Simulation summary

compound & space group & theory & unscreened plasma energy of free electrons [eV] & least unscreened plasma energy over polarisations [eV] & lowest plasmon [eV] & plasmonic quality −ε1/ε2 at 633 nm & sunlight absorbed by an opaque piece [%] & daylight through a 10 nm film [%] \\
\hline
BiSn$_{2}$La & P4/mmm & r²SCAN+rVV10 & 6.91 & 6.40 & 12.86 & 0.61 & 26 & 21 \\
GaRhY$_{2}$ & P2$_{1}$/m & r2SCAN meta-GGA & 3.29 & 2.61 & 13.32 & 0.29 & 41 & 32 \\